harmonic transition-state theory on r2SCAN+rVV10//rev-vdW-DF2 gives Al(CH₃)₃(ads) → Al(CH₃)₂(ads) + CH₃(ads) on Cl-covered Ru(0001), initial Cl coverage 5.9 atoms nm⁻² (1.02 nm² cell) (remark: the same calculation in rev-vdW-DF2 missed its lab check on clean surfaces' barriers; may be too fast, as any rise to the separated fragments isn't counted) a log10(k_1/s⁻¹), forward step, T = 200 °C of 11.0, a log10(k_1/s⁻¹), forward step, T = 300 °C of 11.3, a log10(k_1/s⁻¹), forward step, T = 400 °C of 11.6 and a log10 of the reactive uptake coefficient at 300 °C, excluding site blocking by the layer of 0.0.
harmonic transition-state theory on r2SCAN+rVV10//rev-vdW-DF2 gives the reaction Rh(hfac)(CO)2* → Rh(CF3C(O)CC(CF3)O)(CO)2* + H* on Rh(111) precovered with 23.5 B per nm² (1.57 nm² cell, hfac: hexafluoroacetylacetonate) (remark: the same calculation in rev-vdW-DF2 missed its lab check on clean surfaces' barriers; the surface itself rearranges; the layer has a lower arrangement that the search missed; the barrier may be too high, as the path starts above the reactants' lowest state; the layer rearranges into a higher form than its reference, and a lower one may exist; the search may have missed a lower arrangement of the layer; only an estimate, as no saddle converged; the slab's lower magnetic state isn't used; may be too fast, as any rise to the separated fragments isn't counted) a log10(k_1/s⁻¹), forward step, T = 200 °C of -5.3, a log10(k_1/s⁻¹), forward step, T = 300 °C of -1.9 and a log10(k_1/s⁻¹), forward step, T = 400 °C of 0.5.
harmonic transition-state theory on RPBE//rev-vdW-DF2 gives the reaction Ir(CH2CHCH2)3* → Ir(CH2CHCH2)2* + CH2CHCH2* on Ir(211) precovered with 7.7 CO per nm² (1.82 nm² cell) (remark: may be too fast, as any rise to the separated fragments isn't counted; the reactant is unbound in this method, so this means little) a log10(k_1/s⁻¹), forward step, T = 200 °C of 5.6, a log10(k_1/s⁻¹), forward step, T = 300 °C of 6.8 and a log10(k_1/s⁻¹), forward step, T = 400 °C of 7.6.